Calculated properties

- Ga2BN3 (Imm2), at 10 GPa: G0W0+BSE refractive index at 589 nm including excitonic effects 2.389
- Ti3Co2Al3 (P-62m): PBEsol formation enthalpy -0.49 eV atom⁻¹
- Sb2Se2Te (R3m), +2.25% shear strain between [11-20] and [1-100]: rev-vdW-DF2 total energy per atom referenced to zero strain 1.407 meV atom⁻¹, stress in shear 0.694 GPa
- Ag2Ni (No. 164): PBEsol near-Fermi-level density of states (DOS, window half-width ≈ 0.2 eV) 0.687 states/eV per atom, mean magnitude of the group velocity on the Fermi surface 4.422 10⁵ m/s, shear modulus (VRH average) 47.41 GPa, Hill Young's modulus E_H 128.2 GPa, single-crystal elastic constant C11 231.2 GPa, single-crystal elastic constant C12 114.0 GPa
- Sn2Si2SbPAs2 (No. 5): PBEsol near-Fermi-level density of states (DOS, window half-width ≈ 0.2 eV) 0.200 states/eV per atom
- Ru4Rh2NiAl7 (No. 12), P = 12 GPa: HISS computed VBM–CBM gap 0.00 eV
- W3VS8 (No. 187): LDA near-Fermi-level density of states (DOS, window half-width ≈ 0.4 eV) 0.218 states/eV per atom, maximum spin magnetic moment on a single atom 0.001 Bohr magnetons
- bismuth sodium titanate (No. 146), ε_biax = +1.2% in the (0001) plane: r2SCAN cell parameter a 5.530 Å, c 13.53 Å, crystallographic density D_x 5.888 g/cm^3, average nearest-neighbor distance 1.981 Å, shortest Bi–neighbor distance in the first coordination shell 2.301 Å, longest center-to-vertex distance in the Bi coordination polyhedron 2.478 Å [experiment: unstrained Na0.5Bi0.5TiO3 (alloy, rhombohedral perovskite, R3c): density = 6.01 g/cm³ (ceramic, X-ray density, powder XRD Rietveld)]
- wurtzite cadmium selenide, uniaxial strain ∥ [1-100]: -1.2%: OFR2 reciprocal of the direction-averaged inverse hole effective mass 0.227 m_e, total energy per atom referenced to zero strain 0.235 meV atom⁻¹, uniaxial normal stress (compression negative) -0.471 GPa [experiment: unstrained CdSe (P63mc): hole mass = 0.6 m_e]
- CdMnSe2 (No. 8): LDA (remark: doubtful) reciprocal of the direction-averaged inverse hole effective mass 0.672 m_e
- Zr2Sn2S5Se3 (No. 156), P = 2 GPa: TPSSh computed E_g (direct) 1.870 eV
- Hf4Zn2Cd5 (No. 10): PBEsol V/N 19.3 Å3/atom
- CuGaSeTe (No. 160): rVV10 crystallographic density D_x 5.550 g/cm^3, average nearest-neighbor distance 2.504 Å, cell parameter a 4.100 Å, c 41.90 Å, ⟨d_NN⟩ (Cu site, 4-fold coordination) 2.456 Å
- Zr2CoNiPb2 (No. 115): HSE06 magnetic moment 0.16 μB per atom
- KMnBr6 (No. 148): r2SCAN (remark: doubtful) c 18.44 Å
- PbMg2Se2Te (No. 71), uniaxial strain ∥ [001]: +1.5%: r2SCAN computed E_g (direct) 1.559 eV